- crystalline borazine (BNH₂), at 0.5 GPa: HSE06+D3(BJ) minimum optical phonon frequency ω_min at the Γ point (imaginary modes negative) 50.00 cm-1
- Ag₂NiAu₉ (C2/m): MACE-MPA-0 (machine-learned potential) minimum optical phonon frequency ω_min at the Γ point (imaginary modes negative) 43.86 cm-1
- La₃Zn₂Hg₄ (C2/m): SevenNet-0 (machine-learned potential) minimum optical phonon frequency ω_min at the Γ point (imaginary modes negative) 16.22 cm-1
- Mn4CoIr7Al4 (P-43m): SevenNet-0 (machine-learned potential) minimum optical phonon frequency ω_min at the Γ point (imaginary modes negative) 48.42 cm-1
- CrPt₉Au₂ (P4/mmm): MACE-MPA-0 (machine-learned potential) minimum optical phonon frequency ω_min at the Γ point (imaginary modes negative) 46.58 cm-1
- Ba2Y2O5 (P4/mmm): SevenNet-0 (machine-learned potential) minimum optical phonon frequency ω_min at the Γ point (imaginary modes negative) -54.98 cm-1
- MnNi₂ (C2/m): PET-OMat-S (machine-learned potential) minimum optical phonon frequency ω_min at the Γ point (imaginary modes negative) 149.2 cm-1
- Ca₂SO (Pmma): MACE-MPA-0 (machine-learned potential) minimum optical phonon frequency ω_min at the Γ point (imaginary modes negative) -57.29 cm-1